Computed values

IrCuAl₂ in Cmme, orthorhombic by r²SCAN+rVV10 → elongation of the Wulff shape 1.08, flatness of the equilibrium crystal habit 1.1, fraction of the Wulff shape covered by the predominant {hkl} family 34 %, mean surface energy of the equilibrium morphology 2.16 J m-2, energy of formation of a 5 nm nanocrystal -0.479 eV atom⁻¹, sphericity of the Wulff shape 0.95
Ru₂Be₂Ga in I4/mmm, tetragonal by r²SCAN → computed E_gap 0.00 eV
spinel LiTi2O4 in Fd-3m, (100) surface by r²SCAN → WF 2.58 eV
Co2MnGe in Fm-3m, (210) surface by RPBE → WF 4.14 eV
Li₂ZrTeO₆ in R3, rhombohedral by G0W0 with the Bethe-Salpeter equation (from r²SCAN) → lowest direct exciton energy (G0W0+BSE) 5.00 eV, computed binding energy of the exciton associated with the optical gap 0.94 eV
FeAlO3 in R-3 by r²SCAN+U → crystallographic density Dx 4.63 g/cc, energy relative to competing phases 38 meV/atom
LiAgTiF₆ in P321, trigonal by r²SCAN → crystallographic density Dx 3.89 g/cc, energy relative to competing phases 22 meV/atom, cohesion energy 4.63 eV atom⁻¹
ordered Mg₀.₅Hg₀.₅O in R3̄m, rhombohedral by HSE06 with spin-orbit coupling → computed E_gap 3.07 eV
Hf₆Cu₇Zn₁₆(100) slab in Fm3̄m, cubic by r²SCAN → WF 4.03 eV
ZnGa₂GeAs₄ in I4̄2m, tetragonal by HSE → computed E_gap 1.27 eV
Cu₁₆In₇Al₈AsSe₁₆S₁₆ in P1, triclinic by r²SCANh → average volume per atom 21.3 Å³ per atom
anti-Ruddlesden–Popper Ca4As2O in I4/mmm by G0W0 from r²SCAN (with r²SCAN's spin-orbit coupling added) → computed lowest direct G₀W₀ quasiparticle gap including SOC 2.72 eV, computed direct QP gap minus fundamental QP gap (G_0W_0, SOC included) 0.24 eV
Ni₇VO₁₆ in P3̄m1, trigonal by r²SCAN+U+rVV10 → rigidity modulus 48 GPa, modulus of elasticity 121 GPa
Ti₃ZnO(130) slab in Cmcm, orthorhombic by r²SCAN → specific surface energy 1.83 J m-2
MnFe₆Co in R3̄m, rhombohedral, S interstitial (Sᵢ) by r²SCAN → S–host binding energy for a single guest atom -1.70 eV, change in cell volume induced by one extra sulfur atom 15.2 Å³, change in total cell magnetisation on addition of one sulfur atom -0.94 μB
HoTiGe(001) slab in P4/nmm, tetragonal by r²SCAN → specific surface energy 0.85 J m-2
PdP2 in C2/c by r²SCAN → rigidity modulus 66 GPa, modulus of elasticity 167 GPa
InTaSe₂ in P6̄m2, hexagonal by r²SCAN → average volume per atom 23.9 Å³ per atom
ScInS₃ in Cmc2₁, orthorhombic by HSE → computed Eg^dir 2.74 eV, computed band gap including spin-orbit coupling 2.64 eV
Ba3Y2O6 in I4/mmm by derived from HSE06, and from the study of self-trapping (r²SCAN, with the carrier's self-interaction removed) → computed energy gap minus the level depth of the self-trapped hole polaron 2.59 eV
Hf₂Al(112) slab in I4/mcm, tetragonal by GGA-PBEsol → WF 3.85 eV
LiHfON in P4/mmm, tetragonal by r²SCAN+rVV10 → rigidity modulus 166 GPa, modulus of elasticity 399 GPa
Ti5Ge4 in Pnma, interstitial B by r²SCAN → B–host binding energy for a single guest atom -1.06 eV, change in cell volume induced by one extra boron atom 8.3 Å³, change in total cell magnetisation on addition of one boron atom 0.00 μB
Zn₃(BO₃)(PO₄) in Pna2₁, orthorhombic by G0W0 from r²SCAN, before the exciton → computed QP gap Eg (G₀W₀, no e–h interaction) 6.18 eV